* ScAu<sub>8</sub>Ga<sub>2</sub> (001) surface (space group #12), 6.5 Å thick film: DFT (PBEsol) mean distance to the nearest neighbour 2.612 Å, distance between the film's outermost nuclei 5.125 Å, shortest distance between two atoms 2.493 Å
* ThCr2Si2-type BaRu2As2 (space group I4/mmm): DFT (PBEsol) energy of formation -0.70 eV per atom
* PdTe2 (space group P-3m1), N substituting for Te, 1 in 18: DFT (r2SCAN) substitution energy 4.25 eV
* Li<sub>2</sub>RaGeSe<sub>4</sub> (space group #121): hybrid DFT (HSE06) lattice constant a 7.031 Å, lattice constant c 8.657 Å, density 4.877 g/cm³, mean distance to the nearest neighbour 2.561 Å, shortest distance between two atoms 2.357 Å
* Ni3Cu (space group C2/m), neutral Ni vacancy (next to 4 Cu and 8 Ni), 36-atom cell: DFT (r2SCAN) density of states within about 0.4 eV of the Fermi level 0.970 states/eV per atom, spin polarisation near the Fermi level -67.26 %, largest spin moment on one atom 0.727 μB
* ordered W<sub>0.5</sub>Mo<sub>0.5</sub>S<sub>1.25</sub>Se<sub>0.75</sub> (space group #8), vanadium replacing Mo (next to 3 S and 3 Se), 1 of 4 replaced: TASK (remark: doubtful: the moment doesn't fit the electron count, so bands are partly filled on this k-mesh) net spin moment of the cell 0.832 μB, largest spin moment on one atom 0.964 μB
* Y<sub>2</sub>CSe (space group #166): PET-OMat-S (machine-learned potential) shear modulus (Hill average) 66.64 GPa, Young's modulus (Hill average) 161.5 GPa, Poisson's ratio (Hill average) 0.212, longitudinal speed of sound in a polycrystal 5.747 km/s, transverse speed of sound in a polycrystal 3.475 km/s, elastic Debye temperature 419.8 K
* TaNb<sub>6</sub>Mo<sub>2</sub> (100) surface (space group #12), 9.7 Å thick film: WC (remark: doubtful: it includes the strain energy of another functional's geometry) surface energy 3.16 J/m²
* ScMnAlS<sub>4</sub> (space group #74): DFT (r2SCAN) largest spin moment on one atom 4.442 μB
* MnCu<sub>3</sub>Al<sub>4</sub> (110) surface (space group #123), 6.2 Å thick film: DFT (PBEsol) net moment 0.33 μB per atom
* Cu2CdGeSeTe3 (space group Cm), (010) surface, 8.5 Å film: PET-OMat-S (machine-learned potential) surface energy 0.38 J/m²
* HfFeP (100) surface (space group #62), 12.4 Å thick film: hybrid DFT (HSE06) density of states within about 0.2 eV of the Fermi level 0.506 states/eV per atom